First-principles data

ZrFeOs2B2 (space group Cmmm), spins up-up-down by HSE06 hybrid DFT → magnetic moment per atom 0.2 Bohr magnetons per atom
Ag2Cu2O3 (space group I4_1/amd, #141), at 3 GPa by r2SCAN meta-GGA (remark: doubtful) → magnetic moment per atom 0.3 Bohr magnetons per atom